DFT (PBE) gives Li2TaNbO6 (P4/m) (at 6 GPa) a volume change of -3.720 %.

DFT (PBE) predicts that Li₂BiNbO₆ (R-3) (at 2 GPa) has a volume change of -1.615 %.

DFT (PBEsol) gives delta-AuSn (at 1 GPa) a volume change of -1.056 %.

DFT-LDA predicts that PbHgS2 (R-3m) (at 4 GPa) has a volume change of -4.651 %.

DFT (PBEsol) gives Ru2CoIrSi8 (R3m) (at 6 GPa) a volume change of -2.978 %.

DFT (PBEsol) predicts that Na₃V₆N₁₁ (P4bm) (at 5 GPa) has a volume change of -9.115 %.

DFT (PBEsol) predicts that HfZrSe₄ (I-4m2) (at 1.5 GPa) has a volume change of -4.049 %.

PBE+D3(BJ) gives GaAlB₂N₄ (P3m1) (at 8 GPa) a volume change of -10.66 %.

DFT (PBE) gives SiO2 (P6322) (at 4 GPa) a volume change of -9.462 %.

DFT (PBE) predicts that Fe₆TeSe₅ (R3) (at 4 GPa) has a volume change of -6.052 %.

DFT (PBEsol) predicts that TiWN₂ (R-3m) (at 3 GPa) has a volume change of -0.832 %.

DFT (PBEsol) predicts that Cs₃AuTe (P6₃/mmc) (at 1 GPa) has a volume change of -12.18 %.